r2SCAN run on Er2 S4 Sr1 (Pnma, #62) finished: highest polar LO phonon frequency = 354 cm^-1
r2SCAN run on Ba2As2TeO9 (P-1) finished: static relative permittivity = 12.1
r2SCAN run on B1 La1 N2 (P-1, #2), T = 300 K finished: frequency at which the normalised accumulated lattice thermal conductivity for 100 nm crystallites reaches 50% = 73 cm^-1, frequency at which the normalised accumulated lattice thermal conductivity for 100 nm crystallites reaches 90% = 238 cm^-1
PBEsol + SOC run on Ir1 Mg3 (P6_3cm, #185) finished: ρ_a(300 K) = 14 μΩ cm, c-axis resistivity at 300 K = 16 μΩ cm
r²SCAN+rVV10 run on As2 Cl9 Cs3 (P-3m1, #164) (remark: without LO-TO splitting) finished: highest phonon wavenumber at q = 0 (without LO–TO splitting) = 319 cm^-1
r2SCAN run on S1 Ti2 (Pnnm, #58), T = 600 K finished: cubic-to-harmonic force ratio in percent at classical thermal displacements = 20, four-phonon percentage of the total scattering rate of heat-carrying phonons = 9, 100 × κ_C/(κ_P + κ_C) = 11
HSE06 + SOC run on Ba3Ga2HfO8 (P-3m1), holes finished: thermoelectric power (TEP) at 900 K with doping of 1e+18 per cubic centimetre = 822 μV K⁻¹, thermoelectric power (TEP) at 900 K with doping of 1e+19 per cubic centimetre = 624 μV K⁻¹, thermoelectric power (TEP) at 900 K with doping of 1e+20 per cubic centimetre = 425 μV K⁻¹, thermoelectric power (TEP) at 900 K with doping of 1e+21 per cubic centimetre = 228 μV K⁻¹
HSE06 + SOC run on As1 In1 Se1 Zn1 (R3m, #160), mobile electrons finished: thermoelectric power (TEP) at 300 K with doping of 1e+18 per cubic centimetre = -185 μV K⁻¹, thermoelectric power (TEP) at 300 K with doping of 1e+19 per cubic centimetre = -59 μV K⁻¹
r2SCAN run on calcium nitride fluoride (Fd-3m, #227) finished: static relative permittivity = 17.0
r²SCAN+U run on LaCrO3 (R-3c), at 300 K finished: κ_L along a = 3.3 W/m·K, lattice thermal conductivity κ_l in the b direction = 3.3 W/m·K, lattice thermal conductivity along [001] = 4.8 W/m·K; vs expt.: LaCrO3 (perovskite, Pnma): thermal conductivity 0.04 W/(cm K)
r²SCAN + SOC run on Cd(OH)2 (Cm), holes finished: thermoelectric power (TEP) at 900 K with doping of 1e+18 per cubic centimetre = 888 μV K⁻¹, thermoelectric power (TEP) at 900 K with doping of 1e+19 per cubic centimetre = 689 μV K⁻¹, thermoelectric power (TEP) at 900 K with doping of 1e+20 per cubic centimetre = 491 μV K⁻¹, thermoelectric power (TEP) at 900 K with doping of 1e+21 per cubic centimetre = 293 μV K⁻¹
r2SCAN run on B2 O6 Sc1 Y1 (R-3, #148), T = 300 K finished: median phonon mean free path for heat conduction = 35 nm, median phonon group velocity (heat-carrying modes) = 3.9 km/s, median lifetime of heat-carrying phonons = 8.0 ps